DFT results

compound, symmetry, system, functional, remark, result
In₂Al, No. 15, -, PET-MAD-S 1.6 (machine-learned potential), doubtful, volume 23 Å³ per atom
HfTi₂VSe₈, -, "iodine-for-selenium substitution (next to 1 Hf and 2 Ti) in a sheet, 1 out of 16", DFT-r2SCAN, -, lattice constant a 6.274 Å; lattice constant b 7.269 Å; height between the outermost atoms 3.417 Å; mean distance from the doped site to its 3 nearest neighbours 2.982 Å; change in area per atom 2.739 %